Crystal	Space group	System	Functional	Result
HgTi	P4/nmm	-	r²SCAN	mean density of states in a window of roughly ±0.2 eV centred on EF 0.707 states/eV per atom; avg. Fermi velocity vF 3.885 10⁵ m/s; spin polarization P close to the Fermi level 51.18 %; maximum site-projected spin moment 0.436 Bohr magnetons
Pd2CoTa3Ge3	Amm2	-	TPSS	mean density of states in a window of roughly ±0.2 eV centred on EF 0.727 states/eV per atom
PtW3	Pm-3n	-	r²SCAN	mean density of states in a window of roughly ±0.2 eV centred on EF 0.824 states/eV per atom
Ga3NiCo2	P4/mmm	biaxially strained by -0.5% in the (001) plane	r²SCAN	mean density of states in a window of roughly ±0.2 eV centred on EF 0.434 states/eV per atom; strain energy per atom 0.081 meV per atom; average in-plane stress (tensile positive) -0.466 GPa
Au2InSb	P4/mmm	uniaxial strain ∥ [100]: +1%	LDA	mean density of states in a window of roughly ±0.2 eV centred on EF 0.406 states/eV per atom; avg. Fermi velocity vF 10.49 10⁵ m/s
HfTe	P4/nmm	-	GW (G0W0@PBEsol)	mean density of states in a window of roughly ±0.2 eV centred on EF 0.640 states/eV per atom; avg. Fermi velocity vF 3.565 10⁵ m/s
Zn6NbMn	P4/mmm	-	r²SCAN	mean density of states in a window of roughly ±0.2 eV centred on EF 0.367 states/eV per atom; spin polarization P close to the Fermi level -18.38 %; maximum site-projected spin moment 3.568 Bohr magnetons
Sc6C	P-31m	-	r²SCAN	mean density of states in a window of roughly ±0.2 eV centred on EF 1.584 states/eV per atom; G_VRH 24.22 GPa; isotropic Young's modulus in the Voigt–Reuss–Hill (VRH) scheme 63.95 GPa; single-crystal elastic constant C11 112.5 GPa; single-crystal elastic constant C12 47.14 GPa; single-crystal elastic constant C13 20.92 GPa